First-principles data

Crystal, Symmetry, System, Functional, Remark, ⁹¹Zr Fermi contact term A_iso [MHz]
monoclinic zirconia, No. 14, "defect pair of a substitutional calcium impurity at the zirconium site and a substitutional fluorine impurity at the oxygen site, charge 0, spin 1/2, on the O site with 3 Zr at a mean 2.09 Å, about C1 symmetry, nucleus: Zr with 7 O at 2.04 to 2.35 Å, 2.06 Å from the atom with the most spin", PBEsol on HSE06 geometries, this charge is never the stable one; the isotropic part is numerically unsure by about 3 MHz; the isotropic part lacks core polarization, 11.3